DFT results

r²SCAN predicts that the (105) surface of Ba2Sc3Sn2O2 [I4/mmm] has a workfunction of 2.58 eV.
r²SCAN gives SrAl4O7 [No. 176] an incompressibility of 166 GPa.